Calculated properties

## Zn3Mg3S5Se in P3m1, No. 156
GGA-PBEsol results
conduction-band effective mass: 0.19 m₀

## ordered W0.2Mo0.8S2 in Cm, No. 8
PBE+D3(BJ) results
remark: doubtful
conduction-band effective mass: 0.59 m₀

## CaSnO3 in R-3, at 9 GPa
PBE+D3(BJ) results
conduction-band effective mass: 0.39 m₀

## ordered In0.25Ga0.75Se0.75S0.25 in P3m1, No. 156, +2.4% biaxial strain in (0001), no Poisson relaxation
PBE+D3(BJ) results
conduction-band effective mass: 0.09 m₀

## HfGeSi4N8 in I-4, No. 82, under uniaxial strain of +1.5% in the [001] direction
GGA-PBEsol results
conduction-band effective mass: 0.50 m₀

## SiCO4 in P2
GGA-PBEsol results
conduction-band effective mass: 0.58 m₀

## PbHfBa2O6 in P4/mmm, No. 123, under biaxial strain of +0.75% in the (001) plane
GGA-PBEsol results
conduction-band effective mass: 0.19 m₀

## VTaSe5 in Pm, No. 6
PBE+D3(BJ) results
remark: doubtful: the gap is so narrow that the bands may be inverted
conduction-band effective mass: 1.53 m₀

## CdI2, two-dimensional crystal
GLLB-SC results
conduction-band effective mass: 0.49 m₀

## LiPO3 in R3m, No. 160
PBE+D3 results
conduction-band effective mass: 0.63 m₀

## Al5InN6 in P3m1, No. 156
TPSS results
conduction-band effective mass: 0.35 m₀

## orthorhombic MgSiN2, +1% biaxial strain in (010), no Poisson relaxation
GGA-PBE results
conduction-band effective mass: 0.34 m₀

## ordered Hf0.5Ti0.5Ge0.5Si0.5O4 in I-4m2, No. 119, 10 GPa
GGA-PBEsol results
conduction-band effective mass: 0.40 m₀

## ordered Hf0.25Ti0.75O2 in C2/m, No. 12, under uniaxial strain of -1.5% in the [001] direction
GFN1-xTB (tight binding) results
remark: doubtful
conduction-band effective mass: 1.30 m₀

## CdSnZn2O4 in Imm2
PBE+D3(BJ) results
conduction-band effective mass: 0.56 m₀

## Ag2MgSiO4 in I-4, No. 82
GGA-PBEsol results
conduction-band effective mass: 0.35 m₀

## ordered Hf0.5Zr0.5S2, two-dimensional crystal, uniaxial strain of +2.4% parallel to the shortest primitive vector, no Poisson relaxation
GGA-PBEsol results
conduction-band effective mass: 0.41 m₀

## SrLi4Se2I2 in P4/mmm, No. 123, uniaxial ε_[110] = +2%, ε⊥ = 0
GGA-PBE results
conduction-band effective mass: 0.57 m₀

## AlAgO2 in R3m, No. 160, 4.5 GPa
SCAN results
conduction-band effective mass: 0.36 m₀

## PbGeO2 in P4/nmm, No. 129
r2SCAN+rVV10 results
conduction-band effective mass: 0.37 m₀

## RbOH in Cmcm, No. 63, +4.5% [010]/[001] shear strain
TPSS results
remark: doubtful: it relaxed to a cell whose proportions differ from the given one's by over 8%
conduction-band effective mass: 0.52 m₀

## ordered CdTe0.5S0.5 in P-4m2, No. 115
r²SCAN results
conduction-band effective mass: 0.11 m₀

## ordered CuAl0.5Ga0.5O2 in P-3m1, No. 164
rSCAN results
conduction-band effective mass: 0.55 m₀

## ordered Zr0.5Ti0.5CoAs in P-4m2, No. 115
GGA-PBEsol results
remark: doubtful
conduction-band effective mass: 2.05 m₀